| Formula | System | Functional | Remark | Result |
|---|---|---|---|---|
| amorphous SiO2 surface bearing 4.1 OH groups per nm² | reaction O-H* + MoO2Cl2 → O-MoO2Cl* + HCl at a full inhibitor layer of (3-aminopropyl)triethoxysilane (bound by APTES + H* → SiC7H18NO2* + C2H6O; 1.4 per nm²), lateral cell area 1.45 nm², under 10 Pa of gas | transition-state theory on ωB97M-V//r2SCAN+rVV10 | not checked against measurements; an unconfirmed saddle; one patch of a glass that a learned potential made; the separated products may be too high; the slab has a lower form; with estimated vibrations | log10 of the net rate per site in s⁻¹ at 250 °C, ignoring competing reactions -1.9; log10 of the net rate per site in s⁻¹ at 400 °C, ignoring competing reactions -1.8; log10 of the net rate per site in s⁻¹ at 550 °C, ignoring competing reactions -1.7 |
| a-Si3N4 with 4.3 NH2/nm² and 4.3 NH/nm² | reaction N-H* + Hf(OiPr)4 → N-Hf(OiPr)3* + iPrOH (Hf(OiPr)4 = tetraisopropoxohafnium) at a full inhibitor layer of acetylacetone (enol) (bound by Hacac + NH2* → C5H7O2* + NH3; 3.4 per nm²), less one molecule per cell,, lateral cell area 1.16 nm², under 10 Pa of gas | transition-state theory on HSE06-D3(BJ)//r2SCAN+rVV10 | not checked against measurements; crowded by its periodic images; from a constrained structure, not a true saddle; its edge-sharing tetrahedra may be unusually reactive; one patch of a glass that a learned potential made; the slab has a lower form; with estimated vibrations | log10 of the net rate per site in s⁻¹ at 150 °C, ignoring competing reactions -26.7; log10 of the net rate per site in s⁻¹ at 250 °C, ignoring competing reactions -22.8; log10 of the net rate per site in s⁻¹ at 350 °C, ignoring competing reactions -20.1 |
| bare tungsten(110) | reaction C4H10N* → C4H9N + H* at a full inhibitor layer of butylamine (bound by BuNH2 → C4H10N* + ½ H2; 6.1 per nm²), supercell area of 1.48 nm² | transition-state theory on r2SCAN+rVV10 | this method missed its lab check on layers' densities and losses; the loss may only thin the layer | log10 of the net rate per site in s⁻¹ at 150 °C, ignoring competing reactions 1.1; log10 of the net rate per site in s⁻¹ at 250 °C, ignoring competing reactions 4.5; log10 of the net rate per site in s⁻¹ at 350 °C, ignoring competing reactions 6.3; log10 of the net rate per site in s⁻¹ at 450 °C, ignoring competing reactions 7.4 |
| amorphous Al2O3 surface bearing 7.2 OH groups per nm² | reaction O-H* + MoO2Br2 → O-MoO2Br* + HBr at a full inhibitor layer of (dimethylamino)trimethylsilane (bound by SiMe3(NMe2) + H* → SiC3H9* + C2H7N; 2.7 per nm²), lateral cell area 1.11 nm², under 10 Pa of gas | transition-state theory on r2SCAN+rVV10 | not checked against measurements; one patch of a glass that a learned potential made; the slab has a lower form; with estimated vibrations | log10 of the net rate per site in s⁻¹ at 250 °C, ignoring competing reactions -2.7 |
| bare ruthenium(0001) | reaction [C6H13S]* + HfCp(NMe2)3 → NMe2* + [C6H13S]Hf(C5H5)(NMe2)2 (HfCp(NMe2)3 = (cyclopentadienyl)tris(dimethylamido)hafnium) at a full inhibitor layer of hexanethiol (bound by HexSH → C6H13S* + ½ H2; 5.7 per nm²), less one molecule per cell,, lateral cell area 1.57 nm², under 10 Pa of gas | transition-state theory on optB88-vdW//r2SCAN+rVV10 | not checked against measurements; from a constrained structure, not a true saddle; the final products' energy is unknown; with estimated vibrations | log10 of the net rate per site in s⁻¹ at 150 °C, ignoring competing reactions -69.4; log10 of the net rate per site in s⁻¹ at 250 °C, ignoring competing reactions -57.5; log10 of the net rate per site in s⁻¹ at 350 °C, ignoring competing reactions -49.4 |
| amorphous HfO2 surface bearing 6.7 OH groups per nm² | reaction O-H* + MoO2Cl2 → O-MoO2Cl* + HCl at a full inhibitor layer of aniline (bound by aniline + OH* → C6H6N* + H2O; 4.2 per nm²), lateral cell area 1.19 nm², under 10 Pa of gas | transition-state theory on r2SCAN+rVV10 | not checked against measurements; an unconfirmed saddle; one patch of a glass that a learned potential made; with estimated vibrations | log10 of the net rate per site in s⁻¹ at 250 °C, ignoring competing reactions -2.1; log10 of the net rate per site in s⁻¹ at 400 °C, ignoring competing reactions -2.1; log10 of the net rate per site in s⁻¹ at 550 °C, ignoring competing reactions -2.0 |
| bare copper(111) | reaction SiH3(NiPr2) → SiH2(NiPr2)* + H* (SiH3(NiPr2) = (diisopropylamino)silane), lateral cell area 0.88 nm², under 10 Pa of gas | transition-state theory on rev-vdW-DF2//r2SCAN+rVV10 | this method missed its lab check on sticking probabilities; assumes that the H is carried off; no saddle was found | log10 of the net rate per site in s⁻¹ at 150 °C, ignoring competing reactions 4.3; log10 of the net rate per site in s⁻¹ at 250 °C, ignoring competing reactions 4.3; log10 of the net rate per site in s⁻¹ at 350 °C, ignoring competing reactions 4.3; log10 of the net rate per site in s⁻¹ at 450 °C, ignoring competing reactions 4.2 |